[vdW-DF2] wurtzite InAs, -1.6% uniaxial strain along [0001]: lowest zone-center optical phonon frequency (negative if imaginary) = 36.28 cm^-1